Simulation summary

formula & space group & case & theory & result \\
\hline
(101) TaCu5 surface & P4/mmm, No. 123 & 10.5 Å film & r2SCAN+SOC & work function φ 4.50 eV \\
MgPb3S3Se & Cm & - & MACE-MPA-0 (machine-learned potential) & B_0 44 GPa \\
Sc3In2AlN6 & P2/m, No. 10 & C_N defect (next to 4 In and 2 Sc), 8.33% C & r²SCAN & theoretical largest eigenvalue gap in the neighborhood of the Fermi level 0.668 eV; theoretical energy gap between occupied and unoccupied states 0.000 eV \\
(101) V4Ru4Ir5 surface & I4/m, No. 87 & 10.5 Å film & rev-vdW-DF2 & work function φ 4.88 eV \\